When ordered Cd0.5Hg0.5Te0.875Se0.125 in P3m1, #156 is calculated with MACE-MPA-0 (machine-learned potential), the K0 is 34 GPa. We ran PBE on the (11-20) surface of MgCd2S2Se in P3m1 (8.4 Å film) and found that its EA is 4.14 eV. When the Bi_Ge defect (next to 5 Ge and 5 W) in WGeSi in Amm2, #38 (1 out of 8) is calculated with vdW-DF-cx, the electronic density of states near the Fermi level (within about 0.4 eV) is 0.237 states/eV per atom. We ran HSEsol on a (100)-oriented surface of AuPS4 in I-4, #82 (film thickness 9.8 Å) and found that its EA is 5.22 eV.